First-principles data

We ran HSE06 (relaxed in HSE06) on Cl on O's site in amorphous In-Zn oxide (In:Zn = 5:1) (at an O site originally bonded to Zn at 1.93 Å, In at 2.10 Å, In at 2.14 Å, Fermi level at the conduction band minimum, against ½Cl2 and ½O2) (remark: a learned potential made the glass; not checked against measurements; one site in one model; includes a lasting rearrangement of the glass) and found that its formation energy (charge -1) is 3.24 eV.

We ran transition-state theory on ωB97M-V//r²SCAN+rVV10 on the reaction C5H15N2OSi* + H* → C5H16N2OSi at a full inhibitor layer of tris(dimethylamino)(methyl)silane (bound by SiMe(NMe2)3 + H* → SiC5H15N2* + C2H7N; 1.4 per nm²) on amorphous SiO2 with 4.1 OH per nm² (1.45 nm² cell) (remark: r2SCAN+rVV10 missed its lab check on layers' densities and losses; no saddle was found; one patch of a glass that a learned potential made; the slab has a lower form; with estimated vibrations) and found that its log10 of the net rate per site in s⁻¹, ignoring competing reactions (150 °C) is -38.8, its log10 of the net rate per site in s⁻¹, ignoring competing reactions (250 °C) is -27.6, its log10 of the net rate per site in s⁻¹, ignoring competing reactions (350 °C) is -20.0 and its log10 of the net rate per site in s⁻¹, ignoring competing reactions (450 °C) is -14.5.

When thermal Mo ALD on Mo(321) from cyclopentadienylmolybdenum dicarbonyl nitrosyl followed by HCOOH (doses: 10 Pa for 2 s then 100 Pa for 10 s, with 5 s purges) is calculated with a mean-field microkinetic model on RPBE//rev-vdW-DF2 (worse than guessing on published processes) (remark: this model missed its lab check; every site acts as a step edge in the model; the model has no sink for the precursor's carbon, so any that stays limits growth; saturation is unsure, as dense layers rebuild the surface; no growth of Mo, with solid C favoured; that may be false, as this functional puts deposition too far uphill; not yet steady), the net Mo growth per cycle (400 °C) is 0.0065 atoms/nm².

We ran PBE0-D3(BJ)/SMD//B3LYP-D4 on the Zr-N bond-breaking reaction in wet etching of an oxidized zirconium nitride surface (modeled as the cluster Zr(OH)₃-NHZr(OH)₃) by aqueous H₃PO₄ (explicit solvation by 3 further H2O, 1 mol dm⁻³ etchant, mechanism in which the metal first coordinates the new ligand) (remark: this method missed its lab check; the change with temperature is unreliable; rough, as its top isn't a saddle; the metal has fewer neighbors than in many solids, so may react far more easily than its film; the metal may hold too few waters; ωB97M-V's barriers on metals are below measured ones; forms with a further bridge, which can be much lower, were left out) and found that its log10 of the Eyring rate per bond in s⁻¹ (80 °C, 1 mol/L of etchant) is 4.1 and its log10 of the Eyring rate per bond in s⁻¹ (160 °C, 1 mol/L of etchant) is 5.7.

We ran harmonic transition-state theory on optB88-vdW//rev-vdW-DF2 on the bond-breaking step that turns adsorbed CH₂CCH into adsorbed CHCCH plus hydrogen adatom on Co/Si-terminated CoSi₂(110) (remark: the same calculation in rev-vdW-DF2 missed its lab check on barriers) and found that its log10 of the forward rate constant in s⁻¹ (200 °C) is 2.4, its log10 of the forward rate constant in s⁻¹ (300 °C) is 4.3, its log10 of the forward rate constant in s⁻¹ (400 °C) is 5.7 and its log10 of the backward rate constant in s⁻¹ (300 °C, per site at unit coverages) is 8.9.

When tantalum(III) nitride in Fm3̄m (under uniaxial tension along [111], all other stress components relaxed) is calculated with r²SCAN (remark: in r2SCAN the structure is unstable, or nearly so, even before it's strained), the distance between the Ta-N neighbours that the load stretches most (at 57.5% tensile strain) is 2.583 Å and the distance between the Ta-N neighbours that the load stretches most (at 60% tensile strain) is 2.607 Å.

We ran GGA-PBEsol on the band of the antisymmetric B-H stretch of BH2 bonded to two Ge (one mode per cell) at the reacting site after the step B2H6(g) → BH3* + BH3(g) (at the two atoms of one dimer (bare Ge and bare Ge)) on otherwise H-covered Si(001)-2×1, with its top layer of Ge (slab model with a cell area of 2.4 nm²) (remark: not checked against measurements; the product may have lower forms) and found that its infrared intensity (per cell, field normal to the surface) is 0.0 km/mol.

We ran r²SCAN on an O atom (bonded to 2 In, 1 Ga and 1 Zn; 2.99 Å from the defect) at an O vacancy holding two H (charge +2; as one H on metal and a hydroxyl; the missing O was bonded to 3 In and 1 Zn; nearest metals Zn at 1.7 Å, In at 2.2 Å, In at 2.3 Å, In at 2.5 Å and Zn at 3.0 Å) in am-InGaZnO₄ (remark: not checked against measurements; a learned potential made the glass; without the cell's charged background, about 0.2 eV higher per unit of positive charge; with the core hole its sign may differ) and found that its initial-state O 1s binding-energy shift (relative to its element's mean in the defect-free film) is 0.06 eV and its initial-state O 1s binding-energy shift (relative to the same atom without the defect) is -0.01 eV.

When the reaction N-H* + HfCp(NMe2)3 → N-Hf(C5H5)(NMe2)2* + HNMe2 (HfCp(NMe2)3 = (cyclopentadienyl)tris(dimethylamido)hafnium) at a full inhibitor layer of pivalic acid (bound by tBuCOOH + NH2* → C5H9O2* + NH3; 3.4 per nm²) on NH₂/NH-terminated amorphous Si₃N₄ (4.3 NH₂/nm², 4.3 NH/nm²) (in-plane cell area 1.16 nm², pressure of the gas 10 Pa) is calculated with transition-state theory on HSE06-D3(BJ)//r²SCAN+rVV10 (remark: not checked against measurements; from a constrained structure, not a true saddle; its edge-sharing tetrahedra may be unusually reactive; one patch of a glass that a learned potential made; the final products' energy is unknown; the slab has a lower form; with estimated vibrations), the log10 of the net rate per site in s⁻¹, ignoring competing reactions (150 °C) is -120.2, the log10 of the net rate per site in s⁻¹, ignoring competing reactions (250 °C) is -98.1 and the log10 of the net rate per site in s⁻¹, ignoring competing reactions (350 °C) is -83.0.

When the etch step PF3(g) → F (on 1 Zr) + PF2 (on 1 O and 2 Zr) (PF3 breaking its P-F bond) on bare monoclinic ZrO₂(1̄11) slab (lateral cell size: 1.33 nm²) is calculated with HSE06-D3(BJ)//r²SCAN+rVV10 (remark: not checked against measurements), the reaction energy (from the separated reactants to the product) is -1.56 eV.

We ran LAK + Boltzmann transport with a constant mean free path on K₄Au₇Ge₂ in R3̄m (r2SCAN-optimized geometry) (remark: not checked against measurements) and found that its transverse orbital magnetoresistance Δρ/ρ (averaged over three axes, with field times mean free path at 100 T nm) is 1.8 %, its transverse orbital magnetoresistance Δρ/ρ (averaged over three axes, with field times mean free path at 1000 T nm) is 43 %, its longitudinal orbital magnetoresistance Δρ/ρ (averaged over three axes, with field times mean free path at 100 T nm) is 1.1 % and its longitudinal orbital magnetoresistance Δρ/ρ (averaged over three axes, with field times mean free path at 1000 T nm) is 33 %.

When the reaction RuO(chd)* → Ru(chd)* + O* on Ru(0001) (chd: 1,3-cyclohexadiene) is calculated with harmonic transition-state theory on r²SCAN+rVV10//rev-vdW-DF2 (remark: the same calculation in rev-vdW-DF2 missed its lab check on barriers; the barrier may be far too high, as the path may not begin at the reactant's lowest pose), the log10 of the forward rate constant in s⁻¹ (200 °C) is 6.9, the log10 of the forward rate constant in s⁻¹ (300 °C) is 8.1, the log10 of the forward rate constant in s⁻¹ (400 °C) is 8.9 and the log10 of the backward rate constant in s⁻¹ (300 °C, per site at unit coverages) is 6.0.